Simulation summary

Formula & Method & Remark & Result \\
\hline
cubic scandium monosulfide (100)/cubic copper (100) junction, lattice match 3 & r²SCAN+rVV10 & - & work of separation 1.65 J/m²; shortest distance across 2.44 Å; contact potential -1.83 eV \\
Im-3m Li(100) on P63/m Nb3Te4(10-10) & r²SCAN+rVV10 & - & work of separation 1.14 J/m²; shortest distance across 2.59 Å; contact potential -1.67 eV \\
cubic titanium carbide (100)/cubic zinc sulfide (110) junction & r²SCAN+rVV10 & this method failed a lab check: work of separation & work of separation 0.550 J/m² \\
orthorhombic platinum silicide (011)/orthorhombic AlInN$_2$ (110) [wurtzite (10-10)] junction & r²SCAN+rVV10 & - & shortest distance across 1.77 Å; interface dipole 1.35 eV \\